DFT results

1. HfN (space group P63/mmc), +1.6% uniaxial strain along [0001]: PET-MAD-S 1.6 (machine-learned potential) lowest optical phonon at the zone centre (negative if imaginary) 127.6 cm⁻¹
2. ordered Pd2Ge0.25Si0.75 (space group Pm): PET-OMat-S (machine-learned potential) lowest optical phonon at the zone centre (negative if imaginary) 59.50 cm⁻¹
3. Ta3ZrSi4 (space group Cmc21): MACE-MPA-0 (machine-learned potential) lowest optical phonon at the zone centre (negative if imaginary) 56.06 cm⁻¹
4. In3Sc4N7 (space group C2/m): SevenNet-l3i5 (machine-learned potential) lowest optical phonon at the zone centre (negative if imaginary) 131.1 cm⁻¹
5. Cd3SSeTe (space group P3m1): DFT (r2SCAN) lowest optical phonon at the zone centre (negative if imaginary) 27.00 cm⁻¹
6. LiInO (space group P4/mmm), +1% biaxial strain in the (001) plane: MACE-MPA-0 (machine-learned potential) lowest optical phonon at the zone centre (negative if imaginary) 79.17 cm⁻¹
7. PbZnTe2 (space group P3m1): optB88-vdW lowest optical phonon at the zone centre (negative if imaginary) 40.90 cm⁻¹
8. Ge3C (space group P3m1): PET-OMAD-S (machine-learned potential) lowest optical phonon at the zone centre (negative if imaginary) 29.31 cm⁻¹
9. zinc-blende GaP (space group F-43m), -2% uniaxial strain along [110]: DFT (r2SCAN) lowest optical phonon at the zone centre (negative if imaginary) 361.1 cm⁻¹
10. AlNi2Ti2P (space group R3m): PET-OMat-S (machine-learned potential) lowest optical phonon at the zone centre (negative if imaginary) 144.3 cm⁻¹
11. NiIr2Si6 (space group I4/mmm): PET-OMat-S (machine-learned potential) lowest optical phonon at the zone centre (negative if imaginary) 91.06 cm⁻¹
12. Sn6Cr2Mo (space group C222): SevenNet-l3i5 (machine-learned potential) lowest optical phonon at the zone centre (negative if imaginary) -41.76 cm⁻¹
13. CoAs6Te2 (space group P-62m): PET-OMat-S (machine-learned potential) lowest optical phonon at the zone centre (negative if imaginary) -101.8 cm⁻¹
14. WMo5N6 (space group P-3m1): PET-OMAD-S (machine-learned potential) lowest optical phonon at the zone centre (negative if imaginary) 86.79 cm⁻¹
15. Cu2O (space group Pn-3m), +0.75% uniaxial strain along [001]: MACE-MPA-0+D3(BJ) (machine-learned potential) lowest optical phonon at the zone centre (negative if imaginary) 49.88 cm⁻¹
16. ScSbSeTe2, sheet, +1% biaxial strain in its plane: SevenNet-0 (machine-learned potential) lowest optical phonon at the zone centre (negative if imaginary) 35.84 cm⁻¹
17. Si7C4Ge3 (space group Cm): PET-OMAD-S (machine-learned potential) lowest optical phonon at the zone centre (negative if imaginary) 75.77 cm⁻¹
18. Pb2SnSe3 (space group P-3m1), at 2 GPa: DFT (PBE) lowest optical phonon at the zone centre (negative if imaginary) 43.23 cm⁻¹
19. ordered SnS0.5Se0.5 (space group P4/mmm): DFT (PBEsol) lowest optical phonon at the zone centre (negative if imaginary) -43.08 cm⁻¹
20. Pt2Ni2GeSi3 (space group Pm): PET-OMat-S (machine-learned potential) lowest optical phonon at the zone centre (negative if imaginary) 74.30 cm⁻¹
21. NbZrBa2O6 (space group Fm-3m): DFT (r2SCAN) lowest optical phonon at the zone centre (negative if imaginary) 110.1 cm⁻¹
22. ordered ZnTe0.5Se0.5 (space group P3m1): Stillinger-Weber (force field) lowest optical phonon at the zone centre (negative if imaginary) 44.22 cm⁻¹
23. LiC6 (space group P6/mmm), +1.5% biaxial strain in the (0001) plane: GFN1-xTB (tight binding) lowest optical phonon at the zone centre (negative if imaginary) 191.8 cm⁻¹
24. wurtzite Si0.5Ge0.5 (space group P63mc): DFT (r2SCAN) lowest optical phonon at the zone centre (negative if imaginary) 79.43 cm⁻¹